{"formula": "N vacancy with added 2 F near the interface of pseudomorphic Al0.25Ga0.75N on GaN(0001)", "case": "1.0 Å into the Al0.25Ga0.75N from interface 1, the Ga face, (0001), of GaN against Al0.25Ga0.75N", "xc": "HISS", "remark": "one site in one model; not checked against measurements", "passivation reaction energy (negative if exothermic) exchanging atoms with F2 molecules (Fermi level at mid-gap of GaN) [eV]": -7.23, "passivation reaction energy (negative if exothermic) from 2 HF, releasing H2 (Fermi level at mid-gap of GaN) [eV]": -1.15}
{"formula": "oxygen vacancy with incorporated fluorine near the interface between amorphous ZrO2 and the amorphous Al2O3 beneath it", "case": "d_int = 1.9 Å (in a-Al2O3, from interface #1)", "xc": "HISS", "remark": "one site in one model; a lower structure may be missing; not checked against measurements", "passivation reaction energy (negative if exothermic) exchanging atoms with F2 molecules (Fermi level at mid-gap of amorphous ZrO2) [eV]": -3.10, "passivation reaction energy (negative if exothermic) from HF, releasing 1/2 H2 (Fermi level at mid-gap of amorphous ZrO2) [eV]": -0.06}
{"formula": "C replacing O, plus added F, near the interface of an amorphous Al2O3 layer on amorphous InGaZnO4", "case": "d_int = 1.2 Å (in a-InGaZnO4, from interface #1)", "xc": "DFT-r2SCAN", "remark": "one site in one model; includes a wider rearrangement of the stack; an unsure charge correction; its depth differs with its charge; not checked against measurements", "passivation reaction energy (negative if exothermic) exchanging atoms with F2 molecules (Fermi level at mid-gap of amorphous InGaZnO4) [eV]": -3.21, "passivation reaction energy (negative if exothermic) from HF, releasing 1/2 H2 (Fermi level at mid-gap of amorphous InGaZnO4) [eV]": -0.39}
{"formula": "SiO2 on Si0.5Ge0.5(001) strained to Si", "case": "Si dangling bond (backed by two Si and one Ge, a model of the Pb1 centre) with added F near the interface, 1.0 Å into the Si0.5Ge0.5 from interface 1", "xc": "DFT-HSE06", "remark": "one site in one model; the site was built around H, so may be tight; a lower structure may be missing; not checked against measurements", "passivation reaction energy (negative if exothermic) exchanging atoms with F2 molecules (Fermi level at mid-gap of Si0.5Ge0.5) [eV]": -4.57, "passivation reaction energy (negative if exothermic) from HF, releasing 1/2 H2 (Fermi level at mid-gap of Si0.5Ge0.5) [eV]": -1.66}
{"formula": "O vacancy decorated with 2 F atoms in the interfacial region of amorphous Al2O3 on monolayer WSe2", "case": "d_int = 1.7 Å (in a-Al2O3, from interface #1)", "xc": "HISS", "remark": "one site in one model; not checked against measurements", "passivation reaction energy (negative if exothermic) exchanging atoms with F2 molecules (Fermi level at mid-gap of monolayer WSe2) [eV]": -10.07, "passivation reaction energy (negative if exothermic) from 2 HF, releasing H2 (Fermi level at mid-gap of monolayer WSe2) [eV]": -3.99}
{"formula": "oxygen vacancy with 2 incorporated fluorine atoms near the interface of amorphous ZrO2 on amorphous SiO2", "case": "d_int = 1.2 Å (in a-ZrO2, from interface #1)", "xc": "HISS", "remark": "one site in one model; the defect moves or rebonds away from this site; a lower structure may be missing; not checked against measurements", "passivation reaction energy (negative if exothermic) exchanging atoms with F2 molecules (Fermi level at mid-gap of amorphous ZrO2) [eV]": -6.68, "passivation reaction energy (negative if exothermic) from 2 HF, releasing H2 (Fermi level at mid-gap of amorphous ZrO2) [eV]": -0.60}
{"formula": "•N≡Al2Ga dangling bond with an added F, near the interface of Si3N4 on polar-face Al0.25Ga0.75N", "case": "1.0 Å into the Al0.25Ga0.75N from its (000-1) nitrogen-face interface with Si3N4 (interface 2)", "xc": "DFT-HSE06", "remark": "one site in one model; the site was built around H, so may be tight; a lower structure may be missing; the passivant doesn't stay bonded at the defect; the defect moves or rebonds away from this site; its depth differs with its charge; not checked against measurements", "passivation reaction energy (negative if exothermic) exchanging atoms with F2 molecules (Fermi level at mid-gap of Al0.25Ga0.75N) [eV]": -1.96, "passivation reaction energy (negative if exothermic) from HF, releasing 1/2 H2 (Fermi level at mid-gap of Al0.25Ga0.75N) [eV]": 0.95}
{"formula": "Si dangling bond (backed by two Si and one O) with added F near the interface of Al-doped HfO2/SiO2 on Si(001)", "case": "in the silicon layer, 0.5 Å away from interface 4 with SiO2, bottom (001) face", "xc": "HISS", "remark": "one site in one model; the site was built around H, so may be tight; a lower structure may be missing; not checked against measurements", "passivation reaction energy (negative if exothermic) exchanging atoms with F2 molecules (Fermi level at mid-gap of Si) [eV]": -5.70, "passivation reaction energy (negative if exothermic) from HF, releasing 1/2 H2 (Fermi level at mid-gap of Si) [eV]": -2.66}
{"formula": "V_N + F near the SiO2/GaN(1-100) interface", "case": "in the GaN, 0.5 Å away from interface 1", "xc": "DFT-HSE06", "remark": "one site in one model; the defect moves or rebonds away from this site; includes a wider rearrangement of the stack; not checked against measurements", "passivation reaction energy (negative if exothermic) exchanging atoms with F2 molecules (Fermi level at mid-gap of GaN) [eV]": -3.17, "passivation reaction energy (negative if exothermic) from HF, releasing 1/2 H2 (Fermi level at mid-gap of GaN) [eV]": -0.26}
{"formula": "oxygen vacancy with incorporated fluorine near the interface between amorphous La2O3 and the amorphous SiO2 beneath it", "case": "d_int = 6.1 Å (in a-La2O3, from interface #1)", "xc": "DFT-HSE06", "remark": "one site in one model; a nearby site is lower; a lower state of another sort isn't counted; a lower structure may be missing; includes a wider rearrangement of the stack; not checked against measurements", "passivation reaction energy (negative if exothermic) exchanging atoms with F2 molecules (Fermi level at mid-gap of amorphous La2O3) [eV]": -5.27, "passivation reaction energy (negative if exothermic) from HF, releasing 1/2 H2 (Fermi level at mid-gap of amorphous La2O3) [eV]": -2.36}
{"formula": "V_N + F near the HfO2/GaN(0001) interface", "case": "1.5 Å into the GaN from its (0001) gallium-face interface with HfO2 (interface 1)", "xc": "DFT-r2SCAN", "remark": "one site in one model; the defect moves or rebonds away from this site; includes a wider rearrangement of the stack; not checked against measurements", "passivation reaction energy (negative if exothermic) exchanging atoms with F2 molecules (Fermi level at mid-gap of GaN) [eV]": -3.29, "passivation reaction energy (negative if exothermic) from HF, releasing 1/2 H2 (Fermi level at mid-gap of GaN) [eV]": -0.47}
{"formula": "an O vacancy with added F near the interface of Al2O3 on Al0.25Ga0.75N(0001)", "case": "1.1 Å into the amorphous Al2O3 from interface 2, the N face, (000-1), of Al0.25Ga0.75N against Al2O3", "xc": "DFT-HSE06", "remark": "one site in one model; the defect moves or rebonds away from this site; not checked against measurements", "passivation reaction energy (negative if exothermic) exchanging atoms with F2 molecules (Fermi level at mid-gap of Al0.25Ga0.75N) [eV]": -5.96, "passivation reaction energy (negative if exothermic) from HF, releasing 1/2 H2 (Fermi level at mid-gap of Al0.25Ga0.75N) [eV]": -3.05}